Calculated properties

| compound | symmetry | functional | reflectance at 450 nm [%] | reflectance at 550 nm [%] | reflectance at 633 nm [%] | reflectance at 650 nm [%] |
|---|---|---|---|---|---|---|
| perovskite-type ScRh3B | - | r2SCAN | 64 | 56 | 54 | 55 |
| Ca6Ge2ON | Fm-3m, cubic | r2SCAN | 31 | 27 | 22 | 21 |
| Ba2Rh3PdBi4 | P-4m2 | r²SCAN+rVV10 | 31 | 42 | 51 | 52 |
| Ca4PtZn | C2/c, monoclinic | r2SCAN | 61 | 71 | 71 | 71 |
| Zr6GaP2 | P-62m, hexagonal | r2SCAN | 41 | 59 | 64 | 64 |
| HfRh2Ag | P4/mmm, tetragonal | r2SCAN | 60 | 56 | 52 | 50 |
| Mg2Ni12P7 | P-3 | r2SCAN | 44 | 51 | 52 | 52 |
| Li8Zn2Ge3 | R-3c, rhombohedral | r2SCAN | 52 | 49 | 42 | 41 |
| HfTiTa14 | Cmmm, orthorhombic | r2SCAN | 40 | 36 | 61 | 66 |
| BaSr3Nb4O12 | P4/mmm, tetragonal | r2SCAN | 6 | 12 | 82 | 84 |
| V2FeRu | P4/mmm, tetragonal | r2SCAN | 62 | 56 | 55 | 55 |
| Ag2Zn4Ga | C2/m, monoclinic | r2SCAN | 71 | 70 | 71 | 71 |
| Ba3Fe2AlO9 | P-3m1, trigonal | r²SCAN+U | 22 | 18 | 18 | 20 |
| C15 LaPt2 | Fd-3m | r2SCAN | 53 | 53 | 60 | 61 |
| AgAl4 | Immm, orthorhombic | r2SCAN | 81 | 80 | 79 | 80 |
| InHf4Te8 | R-3m, rhombohedral | r²SCAN+rVV10 | 27 | 37 | 43 | 44 |
| La3Cu2Zn2As4 | P-3m1, trigonal | r2SCAN | 39 | 39 | 40 | 40 |
| TcOs | P-6m2 | r2SCAN | 67 | 59 | 55 | 55 |
| Tm5Si2Sb2 | Cmce | r2SCAN | 39 | 46 | 46 | 46 |
| Y2RuGe | Amm2, orthorhombic | r2SCAN | 52 | 55 | 60 | 60 |
| Y3Ag3Ge2Si | P-62m, hexagonal | r2SCAN | 48 | 47 | 47 | 47 |
| Ba4BiP | P4/mmm, tetragonal | r²SCAN+rVV10 | 34 | 27 | 24 | 24 |
| Zr3NiN | Cmcm, orthorhombic | r2SCAN | 43 | 50 | 60 | 58 |
| Ta4Nb5In | P4/mmm, tetragonal | r2SCAN | 48 | 54 | 60 | 61 |